crystal  symmetry  case  observed  method  remark  result
rocksalt cesium fluoride  -  -  a = 6.01 Å (rock-salt, 298 K), density 4.64 g/cm³ (single crystal)  PBEsol  -  lattice parameter a 5.957 Å; theoretical density 4.773 g/cm³; average nearest-neighbor distance 2.979 Å; smallest separation between any cesium atom and another atom 2.979 Å
SnSi11  C2  on the lattice of GeSi11  -  r²SCAN+rVV10  doubtful  effective mass of electrons 0.26 m0
ordered W0.5Mo0.5Te2  -  two-dimensional crystal, +2.4% equibiaxial in-plane strain  -  PBE  -  electron affinity 4.02 eV
C15 HfNi2  -  -  -  PBEsol  -  average DOS within approximately ±0.2 eV of the Fermi level 0.646 states/eV per atom; G_VRH 93.25 GPa; Hill-averaged Young's modulus 241.7 GPa; second-order elastic constant C44 101.3 GPa; isotropic aggregate VS 2.751 km/s; Debye temperature from elastic constants 386.0 K
orthorhombic MgSiN2  Pna21  -  -  SevenNet-0 (machine-learned potential)  -  volume per atom 10.8 Å3/atom
Lu2FeAlO6  I4/m  -  -  SevenNet-0 (machine-learned potential)  not the ground state; without LO-TO splitting  ω_max(Γ) 788 cm⁻¹
Pt4Ni4GeSi7  Pm  -3.6% biaxial strain in the (001) plane  -  SevenNet-0 (machine-learned potential)  -  volume per atom 13.6 Å3/atom
Fe3CoNi2  Pmmm  at 2.5 GPa  -  PBE  -  volume per atom 11.2 Å3/atom